DFT results

According to DFT-HSE06, a copper dopant on an indium site in wurtzite InN has a minimum Cu–N interatomic distance in charge state +2 of 1.87 Å, a Cu off-site displacement, q = +2 of 0.88 Å, a minimum Cu–N interatomic distance in charge state 0 of 1.97 Å and a Cu off-site displacement, q = 0 of 0.43 Å. At the DFT-HSE06 level, a copper dopant on an aluminum site in Al₃YN₄ [Cm, no. 8] (ordered alloy, Wyckoff position 2a, coordinated by 4 N at an average distance of 1.96 Å) shows a minimum Cu–N interatomic distance in charge state -2 of 1.98 Å and a Cu off-site displacement, q = -2 of 0.53 Å. At the DFT-HSE06 level, a copper dopant on a boron site in BN [F4̄3m, no. 216] shows a minimum Cu–N interatomic distance in charge state -2 of 1.83 Å and a Cu off-site displacement, q = -2 of 0.01 Å.